crystal, space group, system, method, remark, result
orthorhombic CsPO2H2(100), "Pnma, no. 62", 12.7 Å thick film, HSE06 hybrid DFT, -, film thickness measured between the outermost atomic centers 12.86 Å; shortest nearest-neighbor distance 1.421 Å
Cs4TeHI, I4mm, "(100) surface, 14.1 Å film", DFT (PBEsol), -, film thickness measured between the outermost atomic centers 12.20 Å; shortest nearest-neighbor distance 2.865 Å
Sc4S, R-3m, "(10-11) surface, 8.8 Å film", r2SCAN meta-GGA, "doubtful: the cells may differ in a second way, such as a distortion that only some of them made, so their differences needn't come from the stated change", film thickness measured between the outermost atomic centers 6.877 Å; shortest nearest-neighbor distance 2.508 Å
Cr2Fe, Fmmm, "(001) surface, 11.9 Å film", r2SCAN meta-GGA, -, film thickness measured between the outermost atomic centers 10.05 Å
monoclinic K2HSBr(010), "P21/m, no. 11", 14.4 Å thick film, HSE06 hybrid DFT, -, film thickness measured between the outermost atomic centers 13.10 Å; shortest nearest-neighbor distance 1.343 Å
α-HGaO2(010), "Pnma, no. 62", 4.5 Å thick film, HSE06 hybrid DFT, -, film thickness measured between the outermost atomic centers 5.375 Å; shortest nearest-neighbor distance 0.970 Å
CsNaPH, P3m1, "(11-20) surface, 20.3 Å film", HSE06 hybrid DFT, -, film thickness measured between the outermost atomic centers 18.71 Å; shortest nearest-neighbor distance 1.438 Å
cubic Cs2CrF6(110), "Fm-3m, no. 225", 6.3 Å thick film, r2SCAN meta-GGA, -, film thickness measured between the outermost atomic centers 5.420 Å
trigonal K2CuCoH6(11-20), "P-3m1, no. 164", 8.3 Å thick film, HSE06 hybrid DFT, -, film thickness measured between the outermost atomic centers 7.618 Å; shortest nearest-neighbor distance 1.548 Å
orthorhombic SrHOI(010), "Pnma, no. 62", 10.5 Å thick film, HSE06 hybrid DFT, -, film thickness measured between the outermost atomic centers 9.924 Å; shortest nearest-neighbor distance 0.957 Å
RbKMgH4, I4mm, "(100) surface, 4.1 Å film", HSE06 hybrid DFT, -, film thickness measured between the outermost atomic centers 3.155 Å; shortest nearest-neighbor distance 1.944 Å
MoSi2-type Au2Al(101), "I4/mmm, no. 139", 15.6 Å thick film, r2SCAN meta-GGA, doubtful, film thickness measured between the outermost atomic centers 14.21 Å
CaZnSbH, R-3m, "(11-20) surface, 6.5 Å film", HSE06 hybrid DFT, -, film thickness measured between the outermost atomic centers 4.885 Å; shortest nearest-neighbor distance 1.673 Å
orthorhombic Cs3H2F(001), "Immm, no. 71", 6.5 Å thick film, HSE06 hybrid DFT, -, film thickness measured between the outermost atomic centers 4.191 Å; shortest nearest-neighbor distance 3.021 Å
orthorhombic K2MgH3F(100), "Immm, no. 71", 9.9 Å thick film, HSE06 hybrid DFT, -, film thickness measured between the outermost atomic centers 8.200 Å; shortest nearest-neighbor distance 1.930 Å
tetragonal LaTa2Fe3(110), "P4/mmm, no. 123", 6.4 Å thick film, r2SCAN meta-GGA, -, film thickness measured between the outermost atomic centers 5.649 Å
monoclinic KSnH(010), "P21/m, no. 11", 13.7 Å thick film, r2SCAN meta-GGA, -, film thickness measured between the outermost atomic centers 11.49 Å; shortest nearest-neighbor distance 1.802 Å
tetragonal Cs2PdH4(100), "P42/mnm, no. 136", 9.2 Å thick film, HSE06 hybrid DFT, -, film thickness measured between the outermost atomic centers 8.084 Å; shortest nearest-neighbor distance 1.633 Å
monoclinic ordered InAs0.4Sb0.6(110), "C2/m, no. 12", 7.8 Å thick film, DFT (PBEsol), -, film thickness measured between the outermost atomic centers 7.271 Å; shortest nearest-neighbor distance 2.601 Å
trigonal Mg2NiO3(11-20), "P-3m1, no. 164", 4.5 Å thick film, HSE06 hybrid DFT, -, film thickness measured between the outermost atomic centers 2.914 Å
orthorhombic AgHS(110), "Ama2, no. 40", 8.6 Å thick film, r2SCAN meta-GGA, -, film thickness measured between the outermost atomic centers 8.416 Å; shortest nearest-neighbor distance 1.344 Å
orthorhombic FrNa2Bi(010), "Pmmn, no. 59", 7.6 Å thick film, r2SCAN meta-GGA, -, film thickness measured between the outermost atomic centers 6.776 Å; shortest nearest-neighbor distance 3.172 Å
ThCr2Si2-type HoFe2Si2(100), -, 3.9 Å thick film, DFT (PBEsol), doubtful, film thickness measured between the outermost atomic centers 2.616 Å
monoclinic K2HOBr(100), "P21/m, no. 11", 6.3 Å thick film, r2SCAN meta-GGA, -, film thickness measured between the outermost atomic centers 3.857 Å; shortest nearest-neighbor distance 0.971 Å